Calculated properties

We ran DFT (r2SCAN) on an O atom (bonded to 2 Ga and 2 Zn; 2.65 Å from the defect) at interstitial H (charge -1; as H on metal; nearest metals Zn at 1.6 Å, Zn at 1.7 Å, Zn at 2.3 Å, Zn at 2.5 Å and Ga at 2.9 Å) in amorphous Ga-Zn mixed oxide with a molar Ga-to-Zn ratio of 1:2 (remark: such values missed their lab check; a learned potential made the glass; usually not the lowest form at this charge; the sign means little, as η is near 1) and found that its quadrupole coupling C_Q of ¹⁷O is 3.73 MHz and its field-gradient asymmetry η is 0.95.
When an O atom (bonded to 2 In and 2 Zn; 3.15 Å from the defect) at an O vacancy holding one H (charge -1; as H on metal; the missing O was bonded to 4 In; nearest metals In at 1.7 Å, In at 2.4 Å, In at 2.5 Å, In at 2.5 Å and Zn at 2.8 Å) in amorphous In-Zn mixed oxide with a molar In-to-Zn ratio of 2:1 is calculated with HSE06 on r²SCAN geometries (remark: such values missed their lab check; a learned potential made the glass; it may ionize in a larger cell; metals trap two of the electrons, and in HSE06 such forms are almost never as stable as charge +1; includes a lasting rearrangement of the glass), the quadrupole coupling C_Q of ¹⁷O is 1.28 MHz.
When an O atom (bonded to 1 In and 2 Ga; 2.98 Å from the defect) at interstitial H (charge -1; as a hydroxyl; nearest metals Ga at 2.6 Å, In at 2.7 Å, In at 2.8 Å, In at 3.0 Å and In at 3.4 Å) in a-In–Ga–Zn–O with cation ratio In:Ga:Zn = 3:2:1 is calculated with LAK on r²SCAN geometries (remark: such values missed their lab check; a learned potential made the glass; it may ionize in a larger cell; metals trap two of the electrons, and in HSE06 such forms are almost never as stable as charge +1; the sign means little, as η is near 1), the quadrupole coupling C_Q of ¹⁷O is -3.71 MHz.
We ran LAK on r²SCAN geometries on an O atom (bonded to 4 Zn at 1.94 to 1.99 Å) in amorphous Ga-Zn mixed oxide with a molar Ga-to-Zn ratio of 1:5 (pristine, quenched model 7) (remark: such values missed their lab check; a learned potential made the glass) and found that its quadrupole coupling C_Q of ¹⁷O is 2.06 MHz.
When an O atom (bonded to 2 In and 2 Zn; 3.45 Å from the defect) at an O vacancy with one H 2.5 Å away (charge -1; as H on metal; the missing O was bonded to 1 In and 3 Zn; the metals nearest to the vacant site are Zn at 1.5 Å, Zn at 1.7 Å, In at 2.1 Å, Zn at 2.1 Å and Zn at 3.1 Å) in amorphous In-Zn mixed oxide with a molar In-to-Zn ratio of 1:3 is calculated with HSE06 on r²SCAN geometries (remark: such values missed their lab check; a learned potential made the glass; it may ionize in a larger cell; metals trap two of the electrons, and in HSE06 such forms are almost never as stable as charge +1), the quadrupole coupling C_Q of ¹⁷O is 1.68 MHz.
We ran LAK on r²SCAN geometries on an O atom (bonded to 3 Ga; 2.79 Å from the defect) at an O vacancy holding one H (charge +1; as H on metal; the missing O was bonded to 3 Ga; nearest metals Ga at 1.7 Å, Ga at 1.9 Å, Ga at 2.2 Å, In at 3.2 Å and Ga at 3.7 Å) in amorphous In-Ga mixed oxide with a molar In-to-Ga ratio of 1:2 (remark: such values missed their lab check; a learned potential made the glass; includes a lasting rearrangement of the glass) and found that its quadrupole coupling C_Q of ¹⁷O is 6.31 MHz.
We ran DFT (r2SCAN) on an O atom (bonded to 3 Ga; 2.85 Å from the defect) at an O vacancy holding one H (charge +1; as H on metal; the missing O was bonded to 1 In and 3 Ga; nearest metals Ga at 1.9 Å, Ga at 2.1 Å, Ga at 2.5 Å, In at 2.5 Å and Ga at 3.2 Å) in a-In–Ga–Zn–O with cation ratio In:Ga:Zn = 1:4:1 (remark: such values missed their lab check; a learned potential made the glass) and found that its quadrupole coupling C_Q of ¹⁷O is 4.67 MHz and its field-gradient asymmetry η is 0.35.
When an O atom (bonded to 4 Zn; 2.98 Å from the defect) (the lower in coupling of 2 such) at interstitial H (charge -1; as a hydroxyl; nearest metals Zn at 2.3 Å, Zn at 2.5 Å, Zn at 2.5 Å, Zn at 2.5 Å and In at 2.8 Å) in amorphous In-Zn mixed oxide with a molar In-to-Zn ratio of 1:5 is calculated with DFT (r2SCAN) (remark: such values missed their lab check; a learned potential made the glass; it may ionize in a larger cell; metals trap two of the electrons, and in HSE06 such forms are almost never as stable as charge +1; includes a lasting rearrangement of the glass), the quadrupole coupling C_Q of ¹⁷O is -2.87 MHz and the field-gradient asymmetry η is 0.71.